DFT results

Calculations on ZrTaNb6 (Amm2) with HSEsol yield a calculated band-gap energy of 0.00 eV.
Calculations on Si5Sn (#155) with HSE06 yield a calculated band-gap energy of 0.89 eV.
With PBEsol+D3(BJ), we obtain for C10H12N2 (P21/c) (at 0.5 GPa) a calculated band-gap energy of 3.97 eV.
Calculations on C14H12Cl6Si2 (#2) (+1.5% isotropic strain within the (001) plane) with B3LYP yield a calculated band-gap energy of 5.60 eV.
Calculations on Zr3Rh (Pm-3n) (on the lattice of Nb3Rh) with HSE06 yield a calculated band-gap energy of 0.00 eV. Experimentally, unstrained Zr3Rh (phase not stated) has a band gap of 0 eV (a metal, no gap).
With HSE06, we obtain for K2Te5 (#12) a calculated band-gap energy of 0.81 eV.
Calculations on C3H7NO2Se (P212121) with HSE06+D3(BJ) yield a calculated band-gap energy of 5.59 eV.
With HSE06, we obtain for Pt2Se5TeTi (#8) a calculated band-gap energy of 0.59 eV.
With r2SCAN, we obtain for AgGa6Sn (#123) a calculated band-gap energy of 0.00 eV.
With PBEsol, we obtain for Ag2BaGeSSe3 (#8) (-2.25% uniaxial deformation along [100]) a calculated band-gap energy of 0.00 eV.
Calculations on CdHg3S4 (#42) with r2SCAN yield a calculated band-gap energy of 0.20 eV.
With r2SCAN, we obtain for Mg2SrZn2 (#139) a calculated band-gap energy of 0.00 eV.